| Formula | Symmetry | Case | Functional | Remark | Result |
|---|---|---|---|---|---|
| Ge3Sn3N8 | P-6, hexagonal | under 10 GPa | PET-OMAD-S (machine-learned potential) | - | volume per atom 13.0 Å3/atom |
| RbK2Mn2F7 | I4/mmm, tetragonal | (001) biaxial strain, ε = +1% | PBE0 | not the ground state | largest local spin magnetic moment μ_spin 4.239 Bohr magnetons |